| formula | space group | method | result |
|---|---|---|---|
| Ba₃La₃MgTe₈ | R3̄m | r²SCAN+rVV10 | normalized first moment of the occupied Te 5s projected density of states about EF -11.42 eV; number of 5p electrons per tellurium atom in filled states 4.9; normalized first moment of the occupied Te 5p projected density of states about EF -3.11 eV |
| La₆S₂SeTe₃ | C2/m | r²SCAN+rVV10 | normalized first moment of the occupied Te 5p projected density of states about EF -3.73 eV; number of 4p electrons per selenium atom in filled states 4.4; normalized first moment of the occupied Se 4p projected density of states about EF -4.55 eV; number of 3p electrons per sulfur atom in filled states 4.4; normalized first moment of the occupied S 3p projected density of states about EF -4.80 eV |